{"formula": "polar o-HfO2 co-doped with cation-site Al (3.12%) and anion-site H (1.56%)", "case": "σ = 0, one Hf31AlO63H SQS supercell, coherent polarization reversal with polar/spacer layer exchange", "xc": "DFT (r2SCAN)", "remark": "not checked against measurements", "energy of the reversed state relative to the start, with the dopants left in place [meV per formula unit]": 18.1, "spontaneous polarization (half the charge switched along c) [μC/cm²]": 49.3}
{"formula": "polar orthorhombic ZrO2 (space group 29) with a cation-site Ce fraction of 6.25%", "case": "ε = +2% (biaxial), (001) film, Zr30Ce2O64 SQS supercell, uniform P reversal, spacer and polar layers trading places", "xc": "r2SCAN+rVV10", "remark": "not checked against measurements", "energy of the reversed state relative to the start, with the dopants left in place [meV per formula unit]": 0.0, "spontaneous polarization (half the charge switched along c) [μC/cm²]": 42.9}
{"formula": "polar Pca2₁ ZrO2 with cation-site fractions of 6.25% La and 6.25% Nb", "case": "ε = +2% (biaxial), (001) film, Zr28La2Nb2O64 SQS supercell, uniform P reversal, spacer and polar layers trading places", "xc": "r2SCAN+rVV10", "remark": "not checked against measurements", "energy of the reversed state relative to the start, with the dopants left in place [meV per formula unit]": -3.0, "spontaneous polarization (half the charge switched along c) [μC/cm²]": 41.9}
{"formula": "Pca2₁ HfO2 with 12.5% Sc on cation sites, compensated by vacancies on 3.12% of O sites", "case": "ε = 0% (biaxial), (111) film, Hf28Sc4O62 SQS supercell, uniform P reversal, spacer and polar layers trading places", "xc": "DFT (r2SCAN)", "remark": "not checked against measurements", "energy of the reversed state relative to the start, with the dopants left in place [meV per formula unit]": 26.8, "spontaneous polarization (half the charge switched along c) [μC/cm²]": 43.6}
{"formula": "polar orthorhombic (Pca21) Hf0.75Zr0.25O2 with Ba on 3.12% of the cation sites and compensating vacancies on 1.56% of the O sites", "case": "stress-free, one quasi-random Hf23Zr8BaO63 cell, uniform polarization reversal with the polar and spacer layers swapping roles", "xc": "DFT-PBEsol", "remark": "not checked against measurements", "energy of the reversed state relative to the start, with the dopants left in place [meV per formula unit]": 26.7, "spontaneous polarization (half the charge switched along c) [μC/cm²]": 49.2}
{"formula": "HfO2 in the polar orthorhombic Pca2_1 structure with Al replacing 3.12% and Y replacing 3.12% of the cations, charge-balanced by vacancies on 1.56% of the O sites", "case": "σ = 0, one Hf30AlYO63 SQS supercell, coherent polarization reversal with polar/spacer layer exchange", "xc": "DFT (r2SCAN)", "remark": "not checked against measurements", "energy of the reversed state relative to the start, with the dopants left in place [meV per formula unit]": 20.7, "spontaneous polarization (half the charge switched along c) [μC/cm²]": 45.2}
{"formula": "polar orthorhombic (Pca21) Hf0.5Zr0.5O2 with Sr on 6.25% of the cation sites and Nb on 12.5% of the cation sites", "case": "stress-free, one quasi-random Hf13Zr13Nb4Sr2O64 cell, uniform polarization reversal with the polar and spacer layers swapping roles", "xc": "DFT (r2SCAN)", "remark": "not checked against measurements", "energy of the reversed state relative to the start, with the dopants left in place [meV per formula unit]": 6.5, "spontaneous polarization (half the charge switched along c) [μC/cm²]": 48.1}
{"formula": "polar Pca2₁ HfO2 with cation-site fractions of 6.25% Ca and 6.25% W", "case": "σ = 0, one Hf28Ca2W2O64 SQS supercell, coherent polarization reversal with polar/spacer layer exchange", "xc": "DFT-PBEsol", "remark": "not checked against measurements", "energy of the reversed state relative to the start, with the dopants left in place [meV per formula unit]": -3.7, "spontaneous polarization (half the charge switched along c) [μC/cm²]": 53.8}
{"formula": "polar o-ZrO2 co-doped with cation-site Sc (3.12%) and anion-site H (1.56%)", "case": "σ = 0, one Zr31ScO63H SQS supercell, coherent polarization reversal with polar/spacer layer exchange", "xc": "DFT-PBEsol", "remark": "not checked against measurements", "energy of the reversed state relative to the start, with the dopants left in place [meV per formula unit]": 9.2, "spontaneous polarization (half the charge switched along c) [μC/cm²]": 53.6}
{"formula": "Pca2₁ HfO2 with 12.5% Cr on cation sites, compensated by vacancies on 3.12% of O sites", "case": "σ = 0, one Hf28Cr4O62 SQS supercell, coherent polarization reversal with polar/spacer layer exchange", "xc": "DFT-PBEsol", "remark": "not checked against measurements", "energy of the reversed state relative to the start, with the dopants left in place [meV per formula unit]": 36.9, "spontaneous polarization (half the charge switched along c) [μC/cm²]": 44.6}
{"formula": "polar Pca2₁ Hf0.5Zr0.5O2 with cation-site fractions of 3.12% Ge and 3.12% Ce", "case": "σ = 0, one Hf15Zr15GeCeO64 SQS supercell, coherent polarization reversal with polar/spacer layer exchange", "xc": "DFT (r2SCAN)", "remark": "not checked against measurements", "energy of the reversed state relative to the start, with the dopants left in place [meV per formula unit]": 1.6, "spontaneous polarization (half the charge switched along c) [μC/cm²]": 46.5}
{"formula": "polar o-ZrO2 co-doped with cation-site Nb (6.25%) and anion-site N (3.12%)", "case": "σ = 0, one Zr30Nb2O62N2 SQS supercell, coherent polarization reversal with polar/spacer layer exchange", "xc": "DFT (LDA)", "remark": "not checked against measurements", "energy of the reversed state relative to the start, with the dopants left in place [meV per formula unit]": 5.7, "spontaneous polarization (half the charge switched along c) [μC/cm²]": 57.6}
{"formula": "polar Pca2₁ HfO2 with cation-site fractions of 12.5% Y and 6.25% Mo", "case": "σ = 0, Hf26Y4Mo2O64 SQS (one configuration), homogeneous P reversal through P4_2/nmc", "xc": "r2SCAN+rVV10", "remark": "not checked against measurements", "energy of the reversed state relative to the start, with the dopants left in place [meV per formula unit]": 1.2, "spontaneous polarization (half the charge switched along c) [μC/cm²]": 48.9}
{"formula": "Pca2₁ HfO2 with 6.25% La on cation sites, compensated by vacancies on 1.56% of O sites", "case": "ε = +1% (biaxial), (111) film, Hf30La2O63 SQS supercell, uniform P reversal, spacer and polar layers trading places", "xc": "DFT-PBEsol", "remark": "not checked against measurements", "energy of the reversed state relative to the start, with the dopants left in place [meV per formula unit]": 22.2, "spontaneous polarization (half the charge switched along c) [μC/cm²]": 42.5}